Computed values

When BiVLu2O8 (I-4) is calculated with PBEsol (remark: doubtful: the cell and its end members may not have kept one structure), the energy relative to the composition-weighted average of LuVO4 and LuBiO4 in their I41/a forms is 30.18 meV/atom.